Computed values

Within r2SCAN+rVV10, MoO2Cl2 adsorbed on a full inhibitor layer of butanethiol (bound by BuSH → C4H9S* + ½ H2; 6.5 per nm²) on clean NiAl (110) facet (0.92 nm² of surface per supercell) is found to have a minimum interatomic distance between Mo of the adsorbed molecule and H of the inhibitor layer of 3.05 Å, a precursor Mo height above the top non-hydrogen atom of the undisturbed layer of 3.2 Å and a net Bader charge of the adsorbed molecule of -0.31 e.